First-principles data

r²SCAN + spin-orbit coupling run on kappa-gallium oxide, electrons in the conduction band finished: Seebeck coefficient at 300 K (doping 1e+18 per cm³) = -320 μV/K, Seebeck coefficient at 300 K (doping 1e+19 per cm³) = -141 μV/K, Seebeck coefficient at 300 K (doping 1e+20 per cm³) = -38 μV/K
r²SCAN + spin-orbit coupling run on HoSe2 in P4/nmm, electrons (remark: The undoped crystal's own electrons and holes change the coefficient by 10 μV/K or more up to 10²¹ per cm³ at 300 K, up to 10²¹ at 600 K and up to 10²¹ at 900 K, and the second set's often at heavier doping and lower temperature too. Those values, of which some even have their sign reversed, hang on the overlap, and on giving electrons and holes the same relaxation time. r2SCAN can close a real gap) finished: highest power factor over relaxation time (300 K) = 2.4e-05 ×10¹⁰ W/(m K² s)
r2SCAN run on tetragonal F7RbTl2Zn2 in No. 139 finished: highest phonon frequency = 488 cm-1, highest longitudinal phonon frequency at gamma = 434 cm-1
r2SCAN run on rhombohedral CaCs4F12Mg3 in No. 166 finished: highest phonon frequency = 550 cm-1, highest longitudinal phonon frequency at gamma = 550 cm-1, mean phonon frequency = 230 cm-1, Debye temperature of the mean phonon frequency = 442 K, widest phonon gap = 14 cm-1, zero point energy = 42.8 meV/atom